{"compound": "barium strontium rhodium germanide (BaSrRhGe)", "space_group": "R3m", "method": "PET-MAD-S 1.6 (machine-learned potential)", "remark": "without LO-TO splitting", "top zone-centre optical mode [1/cm]": 201}
{"compound": "calcium cadmium arsenide (Ca3Cd2As4)", "space_group": "C2/m", "method": "r²SCAN", "remark": "without LO-TO splitting", "top zone-centre optical mode [1/cm]": 225}
{"compound": "francium potassium fluoride (FrK2F3)", "space_group": "P-3m1", "system": "under uniaxial strain of +1.2% in the [0001] direction", "method": "r²SCAN", "remark": "without LO-TO splitting", "top zone-centre optical mode [1/cm]": 272}
{"compound": "Al3B2As5", "space_group": "R3m", "method": "PET-OMat-S (machine-learned potential)", "remark": "without LO-TO splitting", "top zone-centre optical mode [1/cm]": 657}